First-principles data

At the r²SCAN+rVV10 level, Gd-substituted Ga0.75Sc0.25N in the zinc blende structure, with a Gd cation site fraction of 2.08% (cell and ions relaxed to zero stress, single Ga35Sc12GdN48 SQS cell) shows a cell volume normalised by the number of cation sites of 24.34 Å3.